First-principles data

Rh(CH₂CHCH₂)(CO)₂* → Rh(CH₂CHCH)(CO)₂* + H* on Rh(111) precovered with 9.9 H/nm² (1.01 nm² surface supercell) was studied in rev-vdW-DF2 (remark: the barrier may be too high, as the path starts above the reactants' lowest state), where its d(C–H) at the transition state for the bond being cleaved equals 1.61 Å, its abs(ν_imag) at the TS, rigid slab equals 757 cm^-1, its net Bader charge of the adsorbate at the transition state equals -0.39 e and its zero-point energy correction to the forward activation energy equals -0.17 eV.